Simulation summary

| formula | symmetry | method | remark | energy of formation [eV per atom] |
|---|---|---|---|---|
| Nb₂CSb | R3̄m | MS-PBEl | doubtful: it includes the strain energy of another functional's geometry | -0.43 |